Calculated properties

With LDA, we obtain for F (elemental fluorine) (R-3m) (P = 4.5 GPa) a theoretical band gap of 1.8 eV. With PET-OMAD-S (machine-learned potential), we obtain for PtIrSi (F-43m) a bulk modulus of 243 GPa. With HSE06, we obtain for Zr<sub>2</sub>AuZn (Pmmm) a bulk modulus of 120 GPa. With HSE06, we obtain for zinc blende Si<sub>0.5</sub>Ge<sub>0.5</sub> (+3.6% equibiaxial strain in (111)) a theoretical band gap of 0.7 eV. When Si0.5Ge0.5 (alloy, amorphous) is measured, the optical gap is 1.45 eV (film, hydrogenated a-Si,Ge:H, about 50 at.% Ge, glow discharge, Tauc plot). With PET-OMat-S (machine-learned potential), we obtain for Rb<sub>2</sub>Fe<sub>3</sub>IrAs<sub>4</sub> (C222) a shear modulus (Hill average) of 23.06 GPa, a Young's modulus (Hill average) of 57.92 GPa, a highest zone-centre vibration of the computed cell of 304.4 cm⁻¹, an energy of mixing from RbIr2As2 and RbFe2As2 in the I4/mmm structure of -2.227 meV/atom, a Poisson's ratio (Hill average) of 0.256 and a longitudinal speed of sound in a polycrystal of 3.321 km/s. Calculations on KTlCu<sub>4</sub>Nb<sub>2</sub>S<sub>8</sub> (Pm) with PBEsol (remark: without LO-TO splitting) yield a highest zone-center phonon frequency of 445 cm-1. Calculations on LaYPdZn (F-43m) with HSE06 yield a density of states within about 0.2 eV of the Fermi level of 0.464 states/eV per atom, a mean Fermi velocity of 5.121 10⁵ m/s, a shear modulus (Hill average) of 19.27 GPa, a Young's modulus (Hill average) of 52.74 GPa, an elastic constant C11 of 102.3 GPa and an elastic constant C12 of 48.86 GPa. With PBEsol, we obtain for Co<sub>6</sub>Zn<sub>3</sub>Si<sub>2</sub>Ge (Cmmm) (-1% equibiaxial strain in (001)) (remark: without LO-TO splitting) a highest zone-center phonon frequency of 391 cm-1. Calculations on RhPt<sub>2</sub>Ge<sub>2</sub> (P-3m1) with SevenNet-l3i5 (machine-learned potential) yield a formation energy of -0.4 eV/atom. Calculations on PdPt<sub>2</sub>Sn<sub>4</sub> (Cm) with AM05 (remark: doubtful: it includes the strain energy of another functional's geometry) yield a formation energy of -0.5 eV/atom. Calculations on Pt2CuAl5 (Pm) with LDA yield a density of states within about 0.2 eV of the Fermi level of 0.284 states/eV per atom. With r2SCAN, we obtain for CdGa4Bi4Te (R3m) a formation energy of -0.1 eV/atom. Calculations on ordered Ba<sub>0.5</sub>Sr<sub>0.5</sub>LuSe<sub>3</sub> (Cm) with PBEsol yield a theoretical band gap of 1.9 eV. With RPA@r²SCAN, we obtain for LiAlC<sub>2</sub>O<sub>6</sub> (R-3) a formation energy of -2.1 eV/atom. With QSGW, we obtain for SrSnP<sub>2</sub>O<sub>8</sub> (C2/m) a theoretical smallest direct gap of 8.301 eV. Calculations on Au<sub>2</sub>CaSnSe<sub>2</sub>Te<sub>2</sub> (C2) with r2SCAN (remark: doubtful: the cells may differ in a second way, such as a distortion that only some of them made, so their differences needn't come from the stated change) yield a formation energy of -0.6 eV/atom. Calculations on Ca2Mg2Si3Ge3 (Pm) with PBEsol yield a volume of 23 Å³/atom. With LDA, we obtain for Sr<sub>2</sub>PbSnO (P4/mmm) (remark: doubtful: it includes the strain energy of another functional's geometry) an energy of mixing from Sr3SnO and Pb3SnO in the Pm-3m structure of -79.07 meV/atom. With HSEsol, we obtain for La<sub>6</sub>MoO<sub>12</sub> (R-3) (P = 6 GPa) a theoretical band gap of 3.6 eV. With HSE06, we obtain for BAl<sub>4</sub>As<sub>4</sub>Sb (I-4m2) a volume of 22 Å³/atom. With r2SCAN, we obtain for RbLiHgTe<sub>2</sub> (I-4m2) a volume of 33 Å³/atom. With PET-OMat-S (machine-learned potential), we obtain for ZrPdCu<sub>4</sub> (F-43m) a shear modulus (Hill average) of 52.68 GPa, a Young's modulus (Hill average) of 140.3 GPa, an elastic constant C11 of 210.2 GPa, an elastic constant C12 of 103.2 GPa, an elastic constant C44 of 52.13 GPa and a Poisson's ratio (Hill average) of 0.332. Calculations on LaCu<sub>2</sub>Ga (R-3m) with MACE-MPA-0 (machine-learned potential) yield a bulk modulus of 64 GPa. Calculations on zinc blende ZnSe (F-43m) (-3% strain applied along the [001] axis) with PBE0-1/3 yield a theoretical band gap of 3.6 eV. In experiments on unstrained ZnSe (sphalerite, F-43m), the band gap is 2.58 eV (at Γ).